bixbyite In$_2$O$_3$ (space group Ia$\bar{3}$), Ga-Mg pair (Ga$_{\mathrm{In}}$–Mg$_{\mathrm{In}}$), charge 0, spin 1/2, on the In site with 6 O at a mean 2.18 Å and the In site with 6 O at a mean 2.19 Å, about C1 symmetry, nucleus: Mg with 6 O at 2.09 to 2.19 Å, part of the defect, 2.15 Å from the atom with the most spin by DD-PBE0 on HSE06 geometries (remark: a lower, rearranged state exists; the isotropic part lacks core polarization) => isotropic ²⁵Mg hyperfine coupling a 3.58 MHz, axial ²⁵Mg hyperfine coupling b (A∥ = a + 2b) -0.23 MHz
reaction CH$_2$CH* + O* → C$_2$H$_2$* + OH* on the Rh(100) surface by RPBE//rev-vdW-DF2 (remark: not checked against measurements) => reaction energy (each species adsorbed separately) -0.73 eV
H-terminated Si(100)-(2×1) (one H per dimer atom) after addition of 3.4 HF per nm², recoil ejection of F from the surface, 1.18 nm² slab at 0 K, outermost F launched along the outward normal, 1 bond to substrate Si by HSE06 on r2SCAN geometries (remark: the same calculation in r2SCAN missed its lab check on differences between elements' cohesive energies) => frozen-atom removal energy (to take neutral F far away with every atom frozen) 6.60 eV
(10$\bar{1}$0) LaCl$_3$, reaction La(OCH3)* + Cl* + CH3OH(g) → La(OCH3)2* + HCl(g) at a top La atom (originally bonded to 8 Cl), 1.96 nm² slab cell by RPBE//r2SCAN+rVV10 (remark: not checked against measurements) => reaction energy of the ligand's uptake 0.68 eV
atomic N coadsorbed with 9.1 preadsorbed NH per nm² on Ir(211), slab cell with a surface area of 1.09 nm² by rev-vdW-DF2 (remark: this method missed its lab check on clean surfaces) => formation energy (against NH3(g) and H2(g)) 1.46 eV, change in adsorption energy from the clean surface (positive if weaker) 1.26 eV
tetragonal (P42/nmc) Hf0.5Zr0.5O2 with Ba on 3.12% of the cation sites and compensating vacancies on 1.56% of the O sites, clamped to the polar phase's (111) plane at +1% biaxial strain, in its own lowest orientation, one quasi-random Zr16Hf15BaO63 cell by DFT (PBEsol) (remark: the same calculation in r2SCAN+rVV10 missed its lab check; the tetragonal cell is distorted, and is tetragonal only on average) => energy relative to the polar Pca21 film 43.7 meV per formula unit
amorphous In-Ga-Zn oxide (In:Ga:Zn = 5:1:3), O atom (bonded to 3 In and 1 Zn at 2.01 to 2.27 Å), defect-free, quenched sample 6 by DFT (r2SCAN) (remark: such values missed their lab check; a learned potential made the glass) => quadrupole coupling C_Q of ¹⁷O -2.77 MHz, field-gradient asymmetry η 0.74
amorphous In-Zn-O with In:Zn = 1:3, O atom (bonded to 3 Zn; 2.87 Å from the defect) at interstitial H (charge -1; as a hydroxyl; nearest metals Zn at 2.4 Å, Zn at 2.9 Å, In at 2.9 Å, Zn at 2.9 Å and In at 3.0 Å) by DFT (r2SCAN) (remark: not checked against measurements; a learned potential made the glass; it may ionize in a larger cell; metals trap two of the electrons, and in HSE06 such forms are almost never as stable as charge +1; includes a lasting rearrangement of the glass; without the cell's charged background, about 0.2 eV higher per unit of positive charge; with the core hole its sign may differ) => initial-state O 1s binding-energy shift (relative to its element's mean in the defect-free film) -0.38 eV, initial-state O 1s binding-energy shift (relative to the same atom without the defect) 0.38 eV
reaction Ru(tmm)(CO)3* → Ru(tmm)(CO)2* + CO* on Al-terminated RuAl(100) precovered with 14.9 Al per nm², 1.61 nm² cell, tmm: trimethylenemethane by harmonic transition-state theory on RPBE//rev-vdW-DF2 (remark: the surface itself rearranges; an adsorbed state may be short-lived; the saddle has no imaginary mode on a rigid slab; the layer is metastable; may be too fast, as any rise to the separated fragments isn't counted; the reactant is unbound in this method, so this means little) => log10 of the forward rate constant in s⁻¹ (200 °C) 13.0, log10 of the forward rate constant in s⁻¹ (300 °C) 13.1, log10 of the forward rate constant in s⁻¹ (400 °C) 13.1
cubic GaAs, O-H pair (O$_{\mathrm{As}}$–H$_{\mathrm{i}}$), charge 0, C3v symmetry, local vibrational mode: the 4th highest of 4 by DFT (r2SCAN) (remark: the cell may be too small; may lie within the host's longitudinal optical band) => harmonic wavenumber 293 cm-1
the reaction MoCp2* + H* → Mo(Cp)* + CpH* on Mo/N-terminated β-Mo2N(001) by optB88-vdW//rev-vdW-DF2 (remark: the same calculation in rev-vdW-DF2 missed its lab check; an adsorbate's ring lies on the surface, and has nearly left its metal; a lower path, on which other bonds change too, may exist; only an estimate, as no saddle converged) => activation barrier from the separately adsorbed reactants 2.29 eV
4H-SiC (space group P6$_3$mc), Be-Mg pair (Be$_{\mathrm{Si}}$–Mg$_{\mathrm{Si}}$), 4H polytype, charge -1, spin 1/2, on the hexagonal site of Si and the hexagonal site of Si, about C1 symmetry, nucleus: Si with 4 C at 1.84 to 1.91 Å, 1.87 Å from the atom with the most spin by DD-PBE0 on HSE06 geometries (remark: may be spin-contaminated) => net spin on the atom (in its Voronoi cell) 0.007 electrons